Relaxed structures from a DFT study of N on O's site near the interface of amorphous Al2O3 on amorphous In3GaZn2O8

They can include metastable forms and reference structures, such as a clean host or a free molecule. Learned potentials proposed many of the starting structures, and made any amorphous part.

A periodic cell (Al52Ga10In30NO157Zn20, charge +3, net moment 2 μB), relaxed in HSE06:
270
Lattice="11 0 0 0 11 0 0 0 26.1985" pbc="T T T"
O 0.352 10.075 0.221
O 7.548 9.478 0.293
In 8.253 3.569 0.384
O 5.426 7.131 0.364
In 2.558 3.74 0.637
Zn 6.981 0.264 0.842
Zn 3.639 0.357 0.805
O 9.224 5.237 0.946
Ga 5.694 5.294 0.983
O 6.032 3.27 1.13
In 3.45 7.471 1.116
O 1.332 7.729 1.141
In 9.422 9.157 1.069
O 3.837 5.223 1.405
In 0.098 6.039 1.39
Zn 0.043 2.458 1.618
O 9.176 2.311 1.714
O 3.269 9.674 1.747
O 3.281 2.067 1.936
Zn 1.338 9.777 1.963
O 1.032 4.016 2.276
O 5.817 0.193 2.415
O 9.474 7.533 2.35
O 8.827 10.584 2.542
O 0.833 0.85 2.58
O 6.518 5.755 2.63
Zn 8.448 5.805 2.645
In 5.344 2.188 2.736
O 3.958 7.255 3.159
Zn 4.031 5.152 3.394
Ga 10.281 0.161 3.499
Ga 2.305 1.591 3.496
Zn 8.835 2.776 3.531
O 0.558 6.546 3.595
O 0.206 9.502 3.6
In 4.221 9.484 3.592
O 7.137 2.002 3.957
O 9.398 4.569 3.958
Ga 10.194 7.782 4.052
O 6.112 8.981 4.128
In 7.188 10.762 4.113
O 4.66 3.504 4.168
O 3.407 0.339 4.303
In 0.585 4.482 4.3
Zn 2.309 7.116 4.266
In 6.318 6.937 4.438
O 10.041 1.568 4.632
O 2.606 5.282 4.825
O 1.7 2.603 4.939
O 8.465 7.187 4.887
O 2.9 8.711 5.203
Zn 1.151 9.533 5.338
O 8.757 10.288 5.52
In 6.208 2.899 5.591
O 6.769 5.019 5.572
O 10.759 8.186 5.845
O 6.177 0.512 5.952
In 8.865 5.112 5.953
Zn 4.166 0.506 6.063
In 3.028 3.886 6.201
O 5.136 7.027 6.171
O -0.001 4.905 6.27
In 9.077 1.153 6.438
Zn 1.058 1.611 6.567
O 4.401 2.385 6.616
In 8.743 8.484 6.638
O 8.076 3.041 6.687
O 1.281 10.69 6.828
Zn 0.278 6.649 7.024
In 3.801 8.244 7.09
Zn 5.794 5.553 7.187
O 9.249 6.585 7.525
O 4.17 10.29 7.713
O 10.549 1.678 7.788
O 2.015 2.869 7.829
O 1.7 7.829 7.841
O 7.121 8.863 7.867
O 4.119 4.703 7.969
In 6.283 10.827 7.968
Ga 0.93 9.558 8.193
O 8.125 0.727 8.276
In 3.933 2.615 8.702
In 7.604 2.958 8.723
O 6.809 4.997 8.806
O 10.183 9.393 8.869
O 5.788 1.746 8.983
O 4.353 7.609 9.063
In 0.385 2.946 9.22
Zn 8.634 5.809 9.154
O 9.54 4.082 9.532
In 6.482 8.094 9.65
In 9.377 0.296 9.782
Zn 2.268 7.545 9.788
O 1.837 9.674 9.824
In 4.672 5.47 9.85
In 3.795 10.337 9.914
O 5.849 10.05 10.097
O 3.124 1.292 10.304
O 0.44 6.869 10.396
O 8.501 7.382 10.412
Ga 10.179 8.198 10.362
O 10.894 1.36 10.581
O 1.775 3.8 10.587
O 7.862 2.221 10.686
O 4.61 3.543 10.708
Zn 5.954 2.032 11.006
O 5.982 6.584 11.05
O 3.077 6.299 11.168
Zn 1.01 10.929 11.226
Ga 3.073 2.779 11.432
In 8.999 3.618 11.54
N 8.188 10.581 11.541
O 10.646 9.438 11.645
In 1.173 5.452 11.727
O 3.811 9.408 11.882
Zn 7.757 6.824 12.242
Zn 5.843 10.247 12.156
In 4.531 7.429 12.289
O 10.746 3.969 12.415
O 5.568 1.08 12.61
O 7.941 4.914 12.737
O 8.639 10.806 12.658
O 6.284 8.476 12.825
O 1.701 0.194 13.039
O 3.052 2.876 13.265
Ga 10.098 9.155 13.372
O 8.794 7.87 13.595
In 2.587 9.367 13.571
O 0.912 5.658 13.888
O 3.495 7.47 14.006
O 0.742 8.491 14.025
Ga 1.922 1.645 14.072
Al 10.915 4.221 14.122
Ga 6.221 1.678 14.223
O 5.887 3.579 14.213
Al 7.612 4.18 14.324
O 8.043 2.344 14.363
Zn 4.081 4.027 14.528
In 7.159 8.72 14.652
O 0.738 2.844 14.775
O 6.63 10.743 14.811
Al 0.813 7.027 14.972
O 9.776 10.128 14.993
O 9.498 4.507 15.108
In 9.192 1.066 15.496
O 7.317 5.591 15.466
O 3.099 9.357 15.627
Al 3.716 7.562 15.826
O 1.958 0.986 15.862
O 4.146 5.639 15.875
O 10.282 7.208 15.916
Al 8.998 5.969 16.031
O 5.681 7.647 15.972
O 5.401 1.592 16.077
O 2.024 6.778 16.178
O 3.082 3.395 16.348
Al 9.901 8.934 16.334
Al 6.289 0.127 16.497
Al 5.826 5.824 16.46
Al 1.995 10.364 16.467
Al 1.249 2.564 16.581
O 8.167 8.502 16.6
Al 2.496 5.137 16.735
O 10.47 2.023 16.849
O 7.964 0.365 17.017
O 0.442 9.658 17.045
Al 4.638 2.805 17.126
O 0.753 4.296 17.08
Al 9.871 3.605 17.442
O 5.772 4.163 17.359
O 5.582 9.806 17.365
Al 6.624 8.26 17.504
O 8.986 5.17 17.615
O 8.153 2.89 17.862
O 3.844 7.817 17.853
O 6.705 6.401 18.002
O 2.751 10.507 18.096
Al 7.347 4.455 18.161
Al 4.183 9.459 18.352
Al 7.976 1.276 18.513
O 1.518 2.36 18.521
O 2.633 5.328 18.487
O 4.205 1.974 18.61
Al 0.842 9.589 18.806
Al 2.645 1.09 19.088
Al 1.148 4.415 19.066
Al 2.853 6.985 19.062
O 6.49 0.644 19.199
O 10.393 3.498 19.204
O 1.451 8.028 19.27
O 6.854 8.554 19.252
O 10.2 9.099 19.354
O 9.412 0.886 19.459
Al 10.966 1.807 19.496
O 0.098 5.791 19.468
O 0.922 0.184 19.601
Al 7.253 6.86 19.73
O 7.611 4.67 19.903
Al 9.489 5.056 19.974
O 8.962 6.817 20.049
Al 10.693 7.44 19.978
Al 5.131 1.497 20.118
O 4.535 9.586 20.062
Al 6.343 9.951 20.347
Al 9.478 10.347 20.345
O 3.379 0.907 20.674
O 3.588 6.753 20.657
O 1.905 4.244 20.838
O 6.065 6.318 20.92
O 5.98 2.819 21.023
O 7.964 10.187 21.089
O 0.535 1.914 21.213
Al 6.271 4.579 21.318
O 5.66 0.358 21.473
O 2.019 9.802 21.55
Al 0.971 0.211 21.571
O 9.888 4.651 21.645
Al 2.971 5.437 21.637
Al 3.789 10.311 21.603
O 0.127 7.449 21.685
Al 4.986 7.444 21.799
O 10.405 10.46 21.8
O 6.176 8.781 21.963
Al 1.391 3.106 22.099
O 4.39 4.556 22.26
Al 6.581 1.666 22.36
Al 1.686 8.174 22.41
Al 0.118 5.778 22.558
O 3.623 8.451 22.593
O 8.223 2.305 22.722
Al 7.543 9.597 22.693
O 7.234 4.844 22.846
O 1.917 6.311 22.756
O 2.751 2.433 23.045
Al 8.873 4.115 23.007
O 0.657 4.072 23.33
O 1.037 0.46 23.45
O 3.992 10.932 23.354
Al 4.16 3.356 23.524
O 8.959 8.901 23.496
Al 10.42 9.991 23.483
O 7.082 0.107 23.613
O 5.134 6.733 23.573
O 5.59 2.328 23.715
O 9.809 5.883 23.786
Al 2.668 0.884 23.917
O 0.742 8.829 23.88
Al 6.528 5.82 24.154
Al 4.142 8.07 24.24
Al 8.582 1.531 24.298
Al 9.227 7.375 24.439
Al 5.441 10.912 24.378
O 9.854 0.331 24.606
O 9.377 3.365 24.626
O 7.521 7.132 24.841
O 5.408 9.19 24.829
Al 0.098 3.85 24.971
O 4.003 3.394 25.3
O 2.808 8.034 25.338
Al 0.552 0.613 25.384
O 6.456 4.656 25.48
O 2.359 0.602 25.584
Al 5.695 2.625 25.595
Al 1.003 8.418 25.636
O 7.473 1.834 25.662
O 10.246 7.798 25.796
Al 6.54 8.252 25.822
O 5.206 0.816 25.882
O 0.498 2.342 25.869
O 1.026 4.959 25.967

A periodic cell (Al52Ga10In30NO157Zn20, charge +2, net moment 1 μB), relaxed in HSE06:
270
Lattice="11 0 0 0 11 0 0 0 26.1985" pbc="T T T"
O 7.569 9.48 0.249
O 0.369 10.079 0.191
In 8.27 3.533 0.425
O 5.533 7.173 0.572
In 2.61 3.752 0.655
Zn 6.984 0.247 0.829
Zn 3.641 0.356 0.79
O 9.288 5.185 0.975
Ga 5.758 5.3 1.041
In 3.479 7.466 1.083
O 1.341 7.724 1.114
In 9.417 9.107 1.081
O 6.045 3.209 1.152
O 3.895 5.217 1.419
In 0.148 6.012 1.39
Zn 0.076 2.425 1.601
O 9.207 2.262 1.735
O 3.298 9.675 1.727
O 3.331 2.043 1.935
Zn 1.365 9.738 1.937
O 1.077 3.985 2.243
O 5.872 0.139 2.43
O 9.501 7.492 2.374
O 0.884 0.82 2.572
O 8.879 10.512 2.583
O 6.582 5.677 2.716
Zn 8.52 5.729 2.685
In 5.387 2.136 2.772
O 3.948 7.264 3.13
Zn 4.138 5.173 3.42
Ga 10.352 0.111 3.497
Ga 2.375 1.533 3.484
Zn 8.897 2.684 3.577
O 0.614 6.502 3.567
In 4.299 9.44 3.555
O 0.274 9.457 3.602
O 7.178 1.929 3.982
O 9.472 4.485 3.984
Ga 10.25 7.732 4.077
O 6.181 8.931 4.142
O 4.744 3.5 4.188
In 7.273 10.7 4.167
O 3.512 0.313 4.303
In 0.671 4.447 4.279
Zn 2.352 7.101 4.278
In 6.482 6.91 4.516
O 10.05 1.454 4.668
O 2.682 5.265 4.824
O 1.779 2.58 4.89
O 8.584 7.135 4.964
O 2.999 8.693 5.216
Zn 1.241 9.499 5.325
In 6.285 2.854 5.618
O 6.896 4.957 5.628
O 8.797 10.183 5.639
O 10.898 8.097 5.837
O 6.292 0.443 6.028
In 8.983 5.004 5.998
Zn 4.284 0.437 6.077
In 3.1 3.852 6.192
O 5.224 6.945 6.185
O 0.121 4.848 6.255
Zn 1.138 1.598 6.503
In 9.141 1.015 6.553
O 4.472 2.331 6.6
O 8.084 2.898 6.761
In 8.927 8.41 6.813
O 1.294 10.666 6.819
Zn 0.398 6.573 7.028
In 3.911 8.184 7.093
Zn 5.881 5.475 7.216
O 10.605 1.956 7.545
O 9.344 6.418 7.58
O 4.292 10.226 7.742
O 2.105 2.819 7.821
O 1.856 7.734 7.81
O 7.181 8.773 7.93
O 4.182 4.669 7.97
In 6.437 10.764 8.033
Ga 0.985 9.443 8.12
O 8.32 0.59 8.544
O 10.252 9.008 8.57
In 3.999 2.562 8.675
In 7.686 2.86 8.806
O 6.816 4.9 8.874
O 5.854 1.683 8.998
O 4.44 7.588 9.113
In 0.376 2.884 9.171
Zn 8.646 5.671 9.198
O 9.479 3.934 9.662
In 6.524 8.059 9.73
Zn 2.313 7.47 9.769
O 1.872 9.61 9.761
In 4.743 5.424 9.868
In 3.857 10.267 9.883
Ga 10.195 8.059 10.18
O 5.966 10.046 10.223
O 3.176 1.225 10.272
In 9.059 0.314 10.442
O 0.493 6.782 10.357
O 8.512 7.274 10.4
O 10.868 1.304 10.46
O 1.709 3.744 10.575
O 4.569 3.495 10.692
O 7.783 2.118 10.831
Zn 5.857 1.998 11.024
O 6.013 6.535 11.142
Zn 0.98 10.871 11.064
O 3.105 6.235 11.169
Ga 3.013 2.717 11.377
O 10.48 9.414 11.376
In 9.037 3.395 11.722
In 1.178 5.407 11.734
O 3.766 9.389 11.855
Zn 7.819 6.712 12.238
In 4.51 7.407 12.303
Zn 5.675 10.265 12.306
O 10.722 4.048 12.503
N 9.059 0.049 12.573
O 5.468 1.107 12.662
O 7.949 4.822 12.804
O 1.603 0.18 12.93
O 6.193 8.524 12.865
O 9.385 1.187 13.14
O 2.927 2.841 13.201
Ga 9.941 9.326 13.228
O 8.739 7.913 13.498
In 2.481 9.369 13.503
O 0.925 5.693 13.915
O 0.603 8.546 13.887
Ga 1.772 1.62 13.991
O 3.386 7.478 13.969
O 5.636 3.67 14.142
Al 10.893 4.293 14.212
Ga 6.053 1.753 14.276
Al 7.332 4.209 14.328
Zn 3.839 4.053 14.478
In 7.167 8.747 14.637
O 7.754 2.5 14.655
O 0.714 2.881 14.766
O 6.551 10.745 14.792
Al 0.744 7.119 14.91
O 9.623 10.084 15.022
In 9.148 1.101 15.371
O 9.597 4.513 15.377
O 7.269 5.606 15.475
O 3.034 9.386 15.559
O 1.884 0.993 15.8
Al 3.641 7.6 15.783
O 4.049 5.692 15.856
O 10.233 7.243 15.888
O 5.614 7.676 15.951
O 5.285 1.586 16.075
Al 8.939 6.029 16.096
O 1.933 6.857 16.161
O 3.016 3.427 16.305
Al 9.838 8.947 16.325
Al 5.735 5.863 16.442
Al 1.965 10.392 16.437
Al 6.244 0.142 16.474
Al 1.184 2.572 16.544
O 8.117 8.426 16.611
Al 2.4 5.182 16.674
O 10.399 2.049 16.803
O 7.917 0.406 16.969
O 0.725 4.325 17.049
O 0.403 9.694 17.007
Al 4.565 2.855 17.086
Al 9.804 3.686 17.284
O 5.706 4.198 17.313
O 5.544 9.833 17.389
Al 6.561 8.266 17.495
O 8.912 5.252 17.703
O 3.758 7.867 17.806
O 8.089 2.953 17.861
O 6.599 6.433 17.993
O 2.764 10.565 18.055
Al 7.263 4.493 18.16
O 2.57 5.351 18.421
Al 4.137 9.47 18.353
Al 7.957 1.319 18.453
O 1.478 2.366 18.461
O 4.175 2.049 18.595
Al 0.733 9.642 18.761
Al 2.696 7.019 18.931
Al 2.618 1.13 19.04
Al 1.083 4.453 19.011
O 10.36 3.546 19.124
O 6.471 0.668 19.182
O 1.351 8.096 19.212
O 6.807 8.573 19.253
O 10.109 9.155 19.326
O 9.38 0.939 19.435
Al 10.933 1.859 19.445
O 0.066 5.851 19.433
O 0.895 0.205 19.575
Al 7.205 6.848 19.725
O 7.497 4.783 19.901
Al 9.443 5.097 19.885
O 8.917 6.862 20.036
Al 10.629 7.492 19.959
Al 5.125 1.578 20.082
O 4.5 9.434 20.123
Al 6.365 10.019 20.319
Al 9.457 10.418 20.342
O 3.453 6.821 20.507
O 3.372 0.926 20.609
O 1.88 4.288 20.786
O 5.936 6.425 20.892
O 5.964 2.86 21.021
O 7.952 10.251 21.099
O 0.549 1.951 21.16
Al 6.155 4.669 21.347
Al 4.825 7.776 21.305
O 5.596 0.385 21.421
Al 0.975 0.247 21.563
O 9.839 4.687 21.575
Al 2.951 5.505 21.563
O 2.055 9.847 21.565
Al 3.8 10.432 21.601
O 0.1 7.503 21.655
O 10.414 10.485 21.783
O 6.14 8.835 21.932
Al 1.399 3.146 22.061
O 4.366 4.609 22.171
Al 6.548 1.691 22.373
Al 1.675 8.199 22.39
Al 0.083 5.798 22.495
O 3.63 8.357 22.562
O 8.207 2.32 22.704
O 1.877 6.328 22.698
Al 7.502 9.613 22.684
O 7.192 4.887 22.841
O 2.782 2.517 23.019
Al 8.845 4.161 22.966
O 0.618 4.088 23.283
O 3.986 10.966 23.349
O 1.072 0.544 23.416
Al 4.174 3.474 23.526
O 8.925 8.904 23.464
Al 10.377 9.98 23.455
O 6.997 0.109 23.572
O 5.6 2.436 23.705
O 9.781 5.904 23.73
Al 2.693 0.975 23.912
O 0.732 8.865 23.854
O 4.994 6.469 24.001
Al 6.529 5.783 24.239
Al 4.138 7.936 24.201
Al 8.636 1.611 24.29
Al 9.21 7.382 24.419
Al 5.415 10.833 24.392
O 9.858 0.342 24.551
O 9.371 3.393 24.592
O 5.386 9.116 24.804
Al 0.107 3.849 24.944
O 7.525 7.127 24.853
Al 0.562 0.611 25.343
O 4.024 3.41 25.307
O 2.799 8.05 25.313
O 2.369 0.655 25.569
O 7.498 1.816 25.646
Al 5.715 2.617 25.597
O 6.576 4.628 25.575
Al 1.006 8.431 25.614
O 0.45 2.328 25.837
O 10.245 7.807 25.763
Al 6.533 8.232 25.833
O 5.215 0.797 25.857
O 1.061 4.939 25.941

A periodic cell (Al52Ga10In30NO157Zn20, charge +2, net moment 1 μB), relaxed in HSE06:
270
Lattice="11 0 0 0 11 0 0 0 26.1985" pbc="T T T"
O 7.575 9.492 0.247
O 0.378 10.086 0.196
In 8.268 3.562 0.415
O 5.523 7.173 0.542
In 2.604 3.76 0.652
Zn 3.658 0.364 0.804
Zn 7.022 0.265 0.855
O 9.28 5.216 0.964
Ga 5.748 5.305 1.033
O 6.04 3.232 1.147
In 3.484 7.479 1.09
O 1.351 7.735 1.122
In 9.428 9.135 1.072
O 3.884 5.231 1.413
In 0.142 6.033 1.396
Zn 0.069 2.451 1.608
O 9.2 2.293 1.725
O 3.291 9.684 1.734
O 3.314 2.063 1.932
Zn 1.36 9.761 1.95
O 1.067 4.009 2.254
O 5.857 0.168 2.419
O 9.492 7.522 2.361
O 8.854 10.559 2.548
O 0.867 0.84 2.57
O 6.567 5.702 2.7
Zn 8.5 5.772 2.67
In 5.37 2.16 2.761
O 3.942 7.271 3.14
Zn 4.107 5.188 3.418
Ga 10.319 0.142 3.491
Ga 2.349 1.565 3.485
Zn 8.872 2.734 3.56
O 0.588 6.53 3.575
O 0.24 9.488 3.594
In 4.265 9.46 3.573
O 7.161 1.968 3.969
O 9.446 4.529 3.971
Ga 10.22 7.763 4.072
O 6.155 8.96 4.127
O 4.712 3.516 4.174
In 7.239 10.733 4.154
O 3.481 0.338 4.294
In 0.64 4.471 4.286
Zn 2.329 7.117 4.274
In 6.436 6.938 4.501
O 10.046 1.513 4.641
O 2.652 5.281 4.825
O 1.754 2.601 4.902
O 8.547 7.175 4.937
O 2.944 8.719 5.202
Zn 1.194 9.535 5.332
In 6.253 2.899 5.596
O 6.845 5.012 5.606
O 8.795 10.239 5.584
O 10.852 8.144 5.838
O 6.249 0.478 5.995
In 8.94 5.059 5.981
Zn 4.239 0.478 6.069
In 3.067 3.875 6.202
O 5.16 6.989 6.165
O 0.079 4.886 6.253
In 9.117 1.087 6.502
Zn 1.111 1.621 6.519
O 4.454 2.366 6.603
O 8.075 2.98 6.706
In 8.895 8.476 6.782
O 1.243 10.691 6.83
Zn 0.355 6.611 7.028
In 3.845 8.228 7.086
Zn 5.83 5.529 7.199
O 9.316 6.502 7.545
O 10.582 1.949 7.583
O 4.218 10.273 7.712
O 2.081 2.838 7.832
O 1.777 7.784 7.826
O 7.146 8.806 7.87
O 4.151 4.683 7.96
In 6.37 10.796 8.001
Ga 0.927 9.496 8.156
O 8.24 0.693 8.419
In 3.975 2.576 8.688
In 7.641 2.912 8.746
O 10.188 9.13 8.666
O 6.809 4.951 8.829
O 5.828 1.718 9.017
O 4.369 7.59 9.068
In 0.37 2.892 9.196
Zn 8.609 5.784 9.155
O 9.494 4.045 9.554
In 6.477 8.059 9.651
In 4.663 5.449 9.846
Zn 2.262 7.517 9.784
O 1.832 9.643 9.79
In 3.808 10.303 9.906
O 5.873 10.028 10.079
In 9.041 0.34 10.283
O 3.119 1.257 10.284
Ga 10.16 8.155 10.273
O 0.442 6.846 10.414
O 8.479 7.342 10.425
O 10.825 1.302 10.494
O 1.713 3.753 10.595
O 4.571 3.521 10.702
O 7.82 2.232 10.791
Zn 5.897 2.026 11.054
O 5.962 6.551 11.053
Zn 0.965 10.9 11.132
O 3.063 6.261 11.163
Ga 3.033 2.739 11.408
O 10.523 9.472 11.518
In 8.94 3.71 11.555
In 1.157 5.422 11.733
O 3.805 9.384 11.858
N 7.933 10.612 11.914
Zn 5.953 10.265 12.161
Zn 7.712 6.864 12.286
In 4.51 7.415 12.283
O 10.692 3.985 12.442
O 5.41 1.102 12.65
O 7.899 4.942 12.802
O 6.263 8.392 12.866
O 1.644 0.189 12.979
O 8.628 10.606 13.026
O 2.976 2.884 13.242
Ga 10.029 9.22 13.312
In 2.553 9.374 13.521
O 8.815 7.839 13.642
O 0.907 5.63 13.912
O 0.695 8.484 13.915
Ga 1.87 1.623 14.035
O 3.432 7.466 13.98
Al 10.878 4.217 14.149
Ga 6.142 1.672 14.233
O 5.825 3.587 14.235
O 7.972 2.345 14.389
Al 7.543 4.169 14.357
Zn 4.015 4.029 14.488
In 7.197 8.783 14.631
O 0.675 2.804 14.753
O 6.499 10.738 14.841
Al 0.789 7.054 14.921
O 9.861 10.127 15.066
O 9.492 4.478 15.2
In 9.162 1.029 15.443
O 7.297 5.582 15.497
O 3.077 9.37 15.586
O 1.934 0.985 15.844
O 4.11 5.657 15.843
Al 3.689 7.581 15.786
O 10.288 7.206 15.927
Al 8.978 5.995 16.044
O 5.657 7.672 15.974
O 5.35 1.613 16.103
O 1.988 6.808 16.157
O 3.04 3.407 16.308
Al 5.786 5.857 16.448
Al 9.916 8.923 16.351
Al 6.227 0.143 16.521
Al 1.196 2.553 16.549
Al 2.002 10.369 16.463
O 8.169 8.505 16.608
Al 2.445 5.144 16.665
O 10.418 2.018 16.839
O 7.915 0.392 16.997
O 0.711 4.295 17.031
Al 4.598 2.855 17.111
O 0.467 9.652 17.06
Al 9.831 3.632 17.373
O 5.727 4.206 17.361
O 5.56 9.816 17.423
Al 6.621 8.273 17.497
O 8.963 5.209 17.647
O 3.783 7.83 17.82
O 8.109 2.931 17.868
O 6.676 6.433 17.995
O 2.788 10.536 18.094
Al 7.306 4.497 18.157
O 2.588 5.313 18.418
Al 4.159 9.431 18.379
Al 7.966 1.303 18.486
O 1.497 2.372 18.491
O 4.191 2.039 18.613
Al 0.796 9.619 18.806
Al 2.732 6.977 18.947
Al 1.116 4.419 19.029
Al 2.64 1.119 19.058
O 6.481 0.653 19.196
O 10.375 3.52 19.165
O 1.392 8.058 19.246
O 6.855 8.57 19.262
O 0.094 5.817 19.448
O 10.161 9.136 19.357
O 9.398 0.917 19.451
Al 10.955 1.833 19.475
O 0.92 0.203 19.593
Al 7.245 6.847 19.727
O 7.552 4.761 19.902
Al 9.474 5.08 19.931
O 8.956 6.844 20.041
Al 10.67 7.466 19.97
Al 5.137 1.556 20.102
O 4.53 9.403 20.143
Al 6.385 9.998 20.338
Al 9.48 10.393 20.357
O 3.493 6.788 20.524
O 3.395 0.897 20.626
O 1.905 4.274 20.805
O 5.975 6.404 20.884
O 5.99 2.845 21.025
O 7.973 10.243 21.113
O 0.562 1.942 21.186
Al 6.185 4.651 21.346
Al 4.861 7.744 21.336
O 5.622 0.366 21.439
Al 0.991 0.241 21.585
O 9.87 4.672 21.61
Al 2.977 5.488 21.586
O 2.054 9.832 21.564
Al 3.81 10.389 21.623
O 0.12 7.479 21.672
O 10.428 10.483 21.801
O 6.177 8.81 21.947
Al 1.415 3.138 22.08
O 4.394 4.589 22.18
Al 6.57 1.678 22.379
Al 1.687 8.191 22.401
Al 0.112 5.79 22.527
O 3.651 8.385 22.557
O 8.223 2.316 22.715
O 1.911 6.327 22.716
Al 7.525 9.607 22.701
O 7.215 4.883 22.842
O 2.798 2.498 23.024
Al 8.857 4.147 22.983
O 0.653 4.089 23.305
O 1.086 0.53 23.434
O 4 10.957 23.361
Al 4.19 3.453 23.527
O 8.95 8.904 23.481
Al 10.399 9.985 23.476
O 7.026 0.109 23.588
O 5.614 2.417 23.71
O 9.807 5.898 23.757
Al 2.708 0.963 23.927
O 5.024 6.508 23.93
O 0.749 8.86 23.862
Al 6.54 5.796 24.224
Al 4.156 7.957 24.201
Al 8.639 1.6 24.303
Al 9.228 7.38 24.434
Al 5.435 10.847 24.403
O 9.873 0.347 24.569
O 9.384 3.39 24.602
O 5.403 9.129 24.806
O 7.539 7.132 24.855
Al 0.113 3.861 24.958
O 4.03 3.415 25.305
O 2.816 8.055 25.313
Al 0.576 0.623 25.36
O 2.381 0.657 25.584
Al 5.718 2.619 25.601
O 6.569 4.639 25.559
Al 1.022 8.435 25.623
O 7.504 1.826 25.657
O 0.472 2.344 25.848
O 10.262 7.814 25.773
Al 6.546 8.24 25.834
O 5.221 0.808 25.865
O 1.061 4.958 25.951
